First-principles data

Crystal & Case & Functional & Remark & log10 of the forward rate constant in s⁻¹ at 200 °C & log10 of the forward rate constant in s⁻¹ at 300 °C & log10 of the forward rate constant in s⁻¹ at 400 °C & log10 of the reverse rate constant in s⁻¹ at 300 °C, per site at unit coverages \\
\hline
bond-breaking step MoOCl4* → MoOCl3* + Cl* on chlorine-precovered molybdenum (110), 5.3 Cl nm⁻² & 1.12 nm² cell & harmonic transition-state theory on optB88-vdW//rev-vdW-DF2 & the same calculation in rev-vdW-DF2 missed its lab check on clean surfaces' barriers; the layer rearranges into a higher form than its reference, and a lower one may exist; it may split as it lands & 8.9 & 9.5 & 10.0 & 4.3 \\
Si(CH3)(OH)* dissociation into SiCH3* and OH* on Ru(0001) & - & harmonic transition-state theory on r2SCAN+rVV10//rev-vdW-DF2 & the same calculation in rev-vdW-DF2 missed its lab check on barriers & 5.2 & 6.6 & 7.5 & 7.3 \\